DFT results

We ran r2SCAN on rhombohedral Mg$_{16}$GaAl$_{12}$ [R3m] and found that its electron occupation of the 4s subshell per gallium atom is 1.5, its occupied Ga 4s band centre relative to E$_{F}$ is -5.37 eV, its electron occupation of the 4p subshell per gallium atom is 2.4, its occupied Ga 4p band centre relative to E$_{F}$ is -3.51 eV, its electron occupation of the 3p subshell per aluminum atom is 3.0 and its occupied Al 3p band centre relative to E$_{F}$ is -3.30 eV.